First-principles data

* Cu2InAlS4 (space group I-4): r²SCAN net spin moment 0.00 μB/atom
* monoclinic UFeGe (space group P2<sub>1</sub>/m): r²SCAN modulus of elasticity in shear 59 GPa, Young modulus 147 GPa
* Pb<sub>2</sub>Ti<sub>4</sub>O<sub>9</sub>F<sub>2</sub> (space group C2/m): r2SCAN+U formation energy per atom -2.96 eV per atom
* Ca<sub>5</sub>Au<sub>2</sub> (space group C2/c), treated as non-magnetic: r²SCAN formation energy per atom -0.57 eV per atom
* AgGaTeS (space group Cc), (11-1) surface: r2SCAN+rVV10 specific surface energy 0.48 J/m^2
* Cu2SiSeS2 (space group Imm2), (121) surface: r2SCAN+rVV10 (remark: may be polar) specific surface energy 0.64 J/m^2
* VRh<sub>2</sub> (space group Pnma): r²SCAN average volume per atom 13.6 Å³/atom
* Nb<sub>3</sub>Cu (space group P4/nmm), (001) face: r²SCAN work function φ 4.63 eV
* In3SbSe6 (space group P-1): Boltzmann equation in r2SCAN+rVV10 r2SCAN BTE coherent share of κ<sub>lat</sub> at room temperature 28.13 %, κ<sub>ph</sub> anisotropy ratio (max/min, 300 K, r2SCAN-BTE) 3.24, κ<sub>lat</sub> along the lowest-conductivity axis (T = 300 K, BTE, r²SCAN) 0.38 W m⁻¹ K⁻¹, mean relative spectral width of the phonon modes at room temperature from Boltzmann transport theory at the r²SCAN level 5.49 %, lattice thermal conductivity (κ<sub>xx</sub> + κ<sub>yy</sub> + κ<sub>zz</sub>)/3 at room temperature (r2SCAN, BTE) 0.73 W m⁻¹ K⁻¹, mean phonon thermal conductivity κ<sub>ph</sub> at room temperature and 20 nm grain size calculated using r2SCAN with van der Waals corrections 0.538 W m⁻¹ K⁻¹
* ordered TiGe<sub>1.5</sub>Si<sub>0.5</sub> (space group C222<sub>1</sub>): r²SCAN average volume per atom 15.3 Å³/atom
* AlGeSe (space group R-3m): DD-RSH-CAM with spin-orbit coupling calculated bandgap difference (lowest direct − fundamental, DD-RSH-CAM) 0.13 eV
* face-centered cubic Ru: r²SCAN bulk elastic modulus 334 GPa; vs observed: Ru (phase not stated): bulk modulus = 314.7 GPa (single crystal, 73 K, Reuss value from single-crystal elastic constants)